Computed values

HfTa2Nb3N6 (Pm, #6); r2SCAN; lattice constant a 2.992 Å; unit cell dimension b 5.568 Å; length of lattice vector c 7.906 Å
NiCoO2 (R-3m, #166); PBEsol; E_form -0.94 eV per atom
Cd4SSeTe2 (R3m), (11-20) surface, 8.8 Å film; r2SCAN; mean NN distance 2.641 Å; slab thickness between the outermost nuclei 7.612 Å; shortest nearest-neighbor distance 2.482 Å
rock-salt scandium nitride (Fm-3m, #225), neutral Sc monovacancy, Sc-rich limit, 54-atom supercell; PBE; E_f 9.09 eV
GaAlNAs (R3m, #160), (11-20) surface, 3.5 Å thick layer; LDA; theoretical min. direct gap 2.131 eV
Mo4Se4TeS3, atomically thin sheet; PBE; mean NN distance 2.520 Å; thickness excluding van der Waals radii 3.772 Å; lattice constant a 6.532 Å; unit cell dimension b 11.77 Å; average nearest-neighbor distance around Te (CN = 3) 2.791 Å; average nearest-neighbor distance around S (CN = 3) 2.500 Å
zirconium silicon sulfide (ZrSiS) (P4/nmm, #129), (100) surface, 10.5 Å thick layer; LDA; WF 4.65 eV
YScAlN3 (P3m1, #156), (11-20) surface, 9.5 Å thick layer; PBE; EA 1.98 eV
In5N4As (Imm2, #44), (100) surface, 7.3 Å thick layer; PBE; surface energy per unit area 0.82 J m-2
germanium diselenide (GeSe2) (Fdd2, #43), (100) surface, 9.8 Å thick layer; HSE06@PBE; theoretical min. direct gap 1.928 eV [experiment: bulk GeSe2 (P21/c): band gap 2.5 eV (crystalline)]
PtPdZn2 (Pmmm, #47); PET-MAD-S 1.6 (machine-learned potential); E_form -0.63 eV per atom
trivanadium silicide (V3Si) (P4_2/mmc, #131), Ta-for-vanadium substitution (next to 4 Si and 10 V), 16.7% Ta doping, +1.5% biaxial strain in the (001) plane; PBEsol; lattice constant a 4.721 Å; length of lattice vector c 4.742 Å; average bond length at the dopant site (14 nearest neighbors) 2.760 Å; relative change in mean atomic volume 3.611 %
H2P2ZrO6 (P-3m1, #164), atomically thin sheet, layer count 1; PBE+D3(BJ); ionisation energy 6.54 eV
litharge (lead(II) oxide), atomically thin sheet, layer count 1; HSE06@PBE; ionisation energy 5.45 eV
ZrTiGeSi3 (C2); PBEsol; density of states N(E) averaged over approximately EF ± 0.2 eV 0.356 states/eV per atom
PtFe (C2/m, #12), neutral Fe monovacancy, Fe-rich limit, 32-atom supercell; PET-OMat-S (machine-learned potential); E_f 1.29 eV
In2Al5AsSb6 (P1, #1); r2SCAN; theoretical largest energy gap near the Fermi level 1.059 eV; theoretical energy gap between occupied and unoccupied states 1.059 eV
K4BrCl3 (Pm-3m, #221); revPBE+D3(BJ); theoretical bandgap energy 5.31 eV
molybdenum ditelluride (MoTe2), atomically thin sheet; HSE06; theoretical largest energy gap near the Fermi level 1.473 eV; theoretical energy gap between occupied and unoccupied states 1.473 eV
hunchunite (Au2Pb), Al-for-Pb substitution, 1 out of 8; PET-MAD-S 1.6 (machine-learned potential); substitutional energy 0.84 eV
PbHfO3 (Pnma), (001) surface, 8.7 Å film; LDA; ionisation energy 5.56 eV
NbO2 (C2/m), (001) surface, 12.6 Å film; PBEsol; mean NN distance 1.917 Å; slab thickness between the outermost nuclei 10.68 Å; shortest nearest-neighbor distance 1.781 Å
Ti4C3N (Pm-3m, #221), neutral N on the C site, 32-atom simulation cell; r2SCAN; density of states N(E) averaged over approximately EF ± 0.4 eV 0.241 states/eV per atom
BiTaS2Se2 (Cm), sheet, 1 layer; LDA; density of states N(E) averaged over approximately EF ± 0.2 eV 0.229 states/eV per atom
PdAu2 (I4/mmm, #139), (001) surface, 18.1 Å thick layer; r2SCAN (remark: doubtful: the k-mesh, or the interpolation on it, may be too coarse); density of states N(E) averaged over approximately EF ± 0.2 eV 0.365 states/eV per atom
SnGe3 (R3m, #160), (11-20) surface, 6.4 Å thick hydrogen-passivated film; RPBE; EA 3.60 eV
gallium(III) sulfide (Ga2S3) (R-3c, #167), (11-20) surface, 9.3 Å thick layer; PBE; EA 5.63 eV
Ga2SeS (P-6m2, #187), neutral Se on the S site, 32-atom simulation cell; PBE+D3(BJ); average outward relaxation of the first-neighbor shell around the defect 0.032 Å; maximum atomic displacement in the host lattice 0.033 Å
ScFeCl6, atomically thin sheet; HSE03; theoretical bandgap energy 2.91 eV
δ-titanium hydride, (110) surface, 7.7 Å thick layer; r2SCAN (remark: doubtful: it includes the strain energy of another functional's geometry); surface energy per unit area 1.73 J m-2
layered hexagonal aluminum nitride, (10-10) surface, 5.7 Å thick layer; PBE; EA 3.24 eV [experiment: AlN (phase not stated): electron affinity 1.9 eV (clean surface, approximate)]
zinc-blende aluminum phosphide (F-43m, #216), (110) surface, 9.7 Å thick layer; MS2; theoretical min. direct gap 1.530 eV [experiment: bulk AlP (zincblende, F-43m): smallest direct gap 3.62 eV (298 K)]